* monoclinic HfO₂, Auᵢ, charge +2, spin 1/2, about Ci symmetry, nucleus: O with 1 Au at 2.09 Å and 3 Hf at 2.13 to 2.26 Å, 2.09 Å from the atom with the most spin, mean of 2 alike: HSE06 hybrid DFT (remark: this charge is never the stable one) oxygen-17 hyperfine interaction tensor eigenvalue closest to zero -14.3 MHz, oxygen-17 hyperfine interaction tensor eigenvalue with the middle absolute value -14.5 MHz, oxygen-17 hyperfine interaction tensor eigenvalue farthest from zero -86.5 MHz, core contribution to the ¹⁷O Fermi contact term 20.2 MHz
* alpha-quartz SiO2 in P3221, C on O's site next to interstitial Cu, charge 0, spin 1/2, about C1 symmetry, nucleus: O with 2 Si at 1.60 to 1.63 Å, 2.77 Å from the atom with the most spin: HSE06 hybrid DFT oxygen-17 hyperfine interaction tensor eigenvalue closest to zero -12.7 MHz, oxygen-17 hyperfine interaction tensor eigenvalue with the middle absolute value -12.9 MHz, oxygen-17 hyperfine interaction tensor eigenvalue farthest from zero -23.9 MHz, core contribution to the ¹⁷O Fermi contact term 2.60 MHz
* theta-Al₂O₃, N_{O}, charge 0, spin 1/2, on the O site with 3 Al at a mean 1.79 Å, about Cs symmetry, nucleus: O with 3 Al at 1.76 to 1.88 Å, 2.61 Å from the atom with the most spin: HSE06 hybrid DFT oxygen-17 hyperfine interaction tensor eigenvalue closest to zero -12.5 MHz, oxygen-17 hyperfine interaction tensor eigenvalue with the middle absolute value -12.6 MHz, oxygen-17 hyperfine interaction tensor eigenvalue farthest from zero -41.2 MHz, core contribution to the ¹⁷O Fermi contact term 7.54 MHz